With HSE06 hybrid DFT, we obtain for Ac2WN4 in C2/m a computed band gap of 2.64 eV.
With HSE06 hybrid DFT, we obtain for NaCuCrCl6 in C2 a computed band gap of 2.70 eV.
With HSE06 hybrid DFT, we obtain for NaSmS2 in R-3m (remark: 4f levels left out) a computed band gap of 3.11 eV.
With HSE06 hybrid DFT, we obtain for ordered ScSb0.75As0.25 in Cmmm a computed band gap of 0.00 eV.
Calculations on CoFeRhO4 in P4122 with HSE06 hybrid DFT yield a computed band gap of 2.57 eV.
Calculations on Cs2RbAs2 in C2/c with r2SCAN+rVV10 yield a computed band gap of 0.00 eV.
Calculations on K2Sn2Si2O7 in P-3m1 with r2SCAN meta-GGA yield a computed band gap of 2.84 eV.
Calculations on MgZnNiTi3O9 in P3 with HSE06 hybrid DFT yield a computed band gap of 4.51 eV.
Calculations on BiPd2Se3 in P-3m1 with HSE06 hybrid DFT yield a computed band gap of 0.00 eV.
With HSE06 hybrid DFT, we obtain for SrCu7F12 in Im-3 a computed band gap of 0.18 eV.
With r2SCAN meta-GGA, we obtain for BaAg2Zn2 in I4/mmm a computed band gap of 0.00 eV.
Calculations on Cd2CoBr6 in P-31m with r2SCAN+U+rVV10 yield a computed band gap of 2.75 eV.
Calculations on Li3Bi2PuSe6 in C2/m with r2SCAN meta-GGA yield a computed band gap of 1.02 eV.
Calculations on CsZn2(BO3)Cl2 in R32 with GW (G₀W₀@r2SCAN) yield a computed band gap of 6.96 eV.
Calculations on YSF in R-3m with HSE06 hybrid DFT yield a computed band gap of 3.39 eV.
With HSE06 hybrid DFT, we obtain for Sc4SnTe3 in I4/mmm a computed band gap of 0.00 eV.
With HSE06 hybrid DFT, we obtain for Na3GaSn3S8 in R-3m a computed band gap of 0.00 eV.
With HSE06 hybrid DFT, we obtain for Pr3TaO7 in Cmcm (remark: 4f levels left out) a computed band gap of 4.97 eV.
With HSE06 hybrid DFT, we obtain for YCl3 in P-31c a computed band gap of 6.04 eV.
Calculations on LiPbGaF6 in P312 with r2SCAN meta-GGA yield a computed band gap of 5.52 eV.
Calculations on La4AuSe3 in P2/c with HSE06 hybrid DFT yield a computed band gap of 0.00 eV.
With r2SCAN meta-GGA, we obtain for NbV2Ga2 in C2/m a computed band gap of 0.00 eV.
With r2SCAN meta-GGA, we obtain for Ca2TeO5 in P21/c a computed band gap of 3.40 eV.
Calculations on CsAgPuSeS2 in P21/m with HSE06 hybrid DFT yield a computed band gap of 0.53 eV.